Simulation summary

| Formula | Symmetry | Functional | B$_{0}$ [GPa] |
|---|---|---|---|
| MgPb$_{2}$S$_{2}$Se | I4/mmm | GGA-PBEsol | 57 |